Simulation summary

Cr2AsTe6 in P-31m by r2SCAN with spin–orbit coupling → orbital moments (spins along c, Cr) 0.013 μB, orbital moments (spins along c, Te) 0.034 μB, orbital moments (spins along [1 −1 0], Cr) 0.003 μB, orbital moments (spins along [1 −1 0], Te) 0.022 μB
orthorhombic CaGe2O5, Ca interstitial (Ca_i), Δμ at the growth limit of lowest defect ΔH_f by r2SCAN with HSE06 band edges (remark: further charges may be stable) → formation energy with Fermi level at valence band top (charge +2) -1.17 eV
cryolite-type sodium hexafluoronickelate(III) by r2SCAN+U → net magnetic moment 0.10 μB per atom
monoclinic wolframite scandium orthoniobate by r2SCAN → electron polaron mass 5.1 m_e
Cu6MnWSe8 in P-4m2 by r2SCAN with spin–orbit coupling → magnetic anisotropy constant -0.046 MJ/m³, magnetic anisotropy energy -0.10 meV per magnetic atom
Sr4SbSe2 in Cmcm by r2SCAN+rVV10 → band centre from the valence band top (filled shells, Sb 5s) -8.68 eV, band centre from the valence band top (filled shells, Sb 5p) -1.80 eV, band centre from the valence band top (filled shells, Se 4p) -3.63 eV
C22H14O3 in Cc by r2SCAN+rVV10 → mean Bader charge (H) 0.07 e
SrSb2F12 in P-1, Si atom occupying a Sb lattice site (Si_Sb), Δμ at the growth limit of lowest defect ΔH_f by r2SCAN+rVV10 with HSE06 band edges (remark: further charges may be stable) → formation energy with Fermi level at valence band top (charge 0) 0.44 eV, formation energy with Fermi level at valence band top (charge -1) 4.56 eV
TiSn7O16 in Immm, Sb atom occupying a Sn lattice site (Sb_Sn), Wyckoff position 4j (0.5, 0, 0.38) by DD-RSH-CAM (remark: further charges may be stable) → transition level below conduction band (+1/0) 0.65 eV
La2RhIrGa4 in Amm2, 193Ir Mössbauer spectrum by r2SCAN → quadrupole splitting (Ir) 4.08 mm/s, field gradient Vzz (Ir) 25.6 ×10²¹ V/m², field gradient's asymmetry (Ir) 0.44
sillenite-type Bi12GeO20, Sb atom occupying a Ge lattice site (Sb_Ge), Δμ at the growth limit of lowest defect ΔH_f by r2SCAN with HSE06 band edges → formation energy with Fermi level in mid gap 0.10 eV
MgCoMn3O8 in Cm by r2SCAN+U → mean electron effective mass 1.40 electron masses
CrPd5Au2 in I4/mmm by r2SCAN with spin–orbit coupling → orbital moments (spins along c, Cr) 0.022 μB, orbital moments (spins along c, Au) 0.003 μB, orbital moments (spins along a, Cr) 0.046 μB, orbital moments (spins along a, Au) 0.001 μB
BaCrN3 in Cmcm by r2SCAN with spin–orbit coupling → magnetic anisotropy constant 0.045 MJ/m³, magnetic anisotropy energy 0.022 meV per magnetic atom
Ba8Al10O5(BO3)12 in P-1, La atom occupying a Ba lattice site (La_Ba), 2i site at (0.3, 0.93, 0.85), under the growth conditions most favorable for the defect by r2SCAN with HSE06 band edges (remark: further charges may be stable) → formation energy with Fermi level at valence band top (charge +1) -3.51 eV, formation energy with Fermi level at valence band top (charge -1) 7.61 eV, formation energy with Fermi level at valence band top (charge -2) 14.09 eV
NiTi3S6 in R-3 by r2SCAN with spin–orbit coupling → magnetic anisotropy constant 0.0094 MJ/m³, magnetic anisotropy energy 0.010 meV per magnetic atom